We ran DFT-r2SCAN on tetragonal Hf-Nb-Ga compound Hf2NbGa2 (P4/mbm) and found that its bulk modulus is 144 GPa.